Simulation summary

Ti2WIn (Fm-3m, cubic), (111) face / r²SCAN / surface energy 2.2 J/m2